First-principles data

crystal, symmetry, case, method, remark, result
rhombohedral YNiAuZn, "R3m, No. 160", -, HSE06 hybrid DFT, without LO-TO splitting, top optical phonon 201 cm⁻¹
cubic ScLaZnIn, "F-43m, No. 216", -, MACE-MPA-0 (machine-learned potential), -, longitudinal speed of sound in a polycrystal 3.696 km/s; transverse speed of sound in a polycrystal 1.850 km/s; elastic Debye temperature 211.1 K
trigonal ordered GaP0.5As0.5, "P3m1, No. 156", shear strain of +1.12% between the [11-20] and [1-100] directions, GGA-PBEsol, -, energy relative to the unstrained cell 0.405 meV/atom; shear stress 0.542 GPa
monoclinic ordered MgS0.25Se0.75, "Cm, No. 8", -, MACE-MPA-0 (machine-learned potential), -, energy of formation -1.3 eV per atom
TiTa2Si6, C222, -, HSE06 hybrid DFT, doubtful: it includes the strain energy of another functional's geometry, energy of formation -0.6 eV per atom
orthorhombic Zr3WN4, "Pmm2, No. 25", -, GGA-PBEsol, -, volume 11 Å³ per atom
trigonal Sn2P2Te5, "P-3m1, No. 164", -, rVV10, -, bulk modulus 42 GPa
hexagonal TaIrAl, "P-62m, No. 189", -, r2SCAN meta-GGA, -, volume 16 Å³ per atom